r2SCAN + SOC run on yttrium orthoaluminate (YAlO3) in Imma finished: SOC-induced valence-band spin splitting = 0.00 meV, valence-band linear Rashba/Dresselhaus spin-splitting coefficient = 0.00 eV Å, conduction-band spin splitting = 0.00 meV, SOC-induced spin-splitting parameter α (conduction band) = 0.00 eV Å
r2SCAN + SOC run on Na10YbSn12 in I-43m finished: SOC-induced valence-band spin splitting = 0.00 meV, conduction-band spin splitting = 0.00 meV
r2SCAN + SOC run on Bi2ClF5 in Immm finished: SOC-induced valence-band spin splitting = 0.00 meV, valence-band linear Rashba/Dresselhaus spin-splitting coefficient = 0.00 eV Å, conduction-band spin splitting = 0.00 meV, SOC-induced spin-splitting parameter α (conduction band) = 0.00 eV Å
r2SCAN + SOC run on Sr2CuO2F in R-3m finished: SOC-induced valence-band spin splitting = 0.00 meV, valence-band linear Rashba/Dresselhaus spin-splitting coefficient = 0.00 eV Å, conduction-band spin splitting = 0.00 meV, SOC-induced spin-splitting parameter α (conduction band) = 0.00 eV Å
r2SCAN + SOC run on Na4Y3AsS8 in R-3m finished: SOC-induced valence-band spin splitting = 0.00 meV, valence-band linear Rashba/Dresselhaus spin-splitting coefficient = 0.00 eV Å, conduction-band spin splitting = 0.00 meV, SOC-induced spin-splitting parameter α (conduction band) = 0.00 eV Å
r2SCAN + SOC run on RbLaSiSe4 in P21 finished: SOC-induced valence-band spin splitting = 8 meV, valence-band linear Rashba/Dresselhaus spin-splitting coefficient = 0.11 eV Å, conduction-band spin splitting = 3 meV
r2SCAN + SOC run on KBa4(BO3)3 in Ama2 finished: SOC-induced valence-band spin splitting = 0.00 meV, conduction-band spin splitting = 0.00 meV
r2SCAN + SOC run on YMg2MnH8 in P-3m1 finished: SOC-induced valence-band spin splitting = 0.00 meV, valence-band linear Rashba/Dresselhaus spin-splitting coefficient = 0.00 eV Å, conduction-band spin splitting = 0.00 meV, SOC-induced spin-splitting parameter α (conduction band) = 0.00 eV Å